compound  space group  experimental value  method  result
BeAl2Se4  I-4  -  r2SCAN+rVV10  crystallographic density D_x 4.07 g/cm3; energy above the lowest-energy combination of other phases -9 meV atom⁻¹; cohesive energy 4.16 eV/atom
AlTlSe2  I4/mcm  -  HSEsol  calculated minimum vertical gap between the valence and conduction bands 0.88 eV; calculated band gap with SOC 0.65 eV; crystallographic density D_x 6.38 g/cm3; energy above the lowest-energy combination of other phases -62 meV atom⁻¹
ThBC  C2/m  -  DFT-r2SCAN  shear modulus 74 GPa; elastic modulus (E) 188 GPa
CsBeNbO4  P63  -  DFT-HSE06  calculated electronic band gap 6.2 eV
rhombohedral BiAlO3  R3c  density 8.201 g/cm³ (perovskite, from unit-cell volume)  DFT-PBE  crystallographic density D_x 8.24 g/cm3; energy above the lowest-energy combination of other phases 61 meV atom⁻¹; cohesive energy 5.11 eV/atom
K11Sb4  Pm-3m  -  DFT-r2SCAN  heat of formation -0.5 eV/atom
Rb2O2  Immm  -  DFT-r2SCAN  K_0 30 GPa
SiAs2O6F2  P-3  -  r2SCAN+rVV10  crystallographic density D_x 3.89 g/cm3; cohesive energy 4.67 eV/atom
LaCsCl3  Pm-3m  -  DFT-r2SCAN  average volume per atom 36 Å^3/atom
NiMgSiO4  Imma  -  r2SCAN+U  crystallographic density D_x 4.45 g/cm3; energy above the lowest-energy combination of other phases 30 meV atom⁻¹
FeCoCd2O6  P-1  -  r2SCAN+U  crystallographic density D_x 6.78 g/cm3; energy above the lowest-energy combination of other phases 137 meV atom⁻¹; density of states at the Fermi level 0.04 per eV per atom
In2Eu3C2  I4/mmm  -  DFT-r2SCAN  average volume per atom 25 Å^3/atom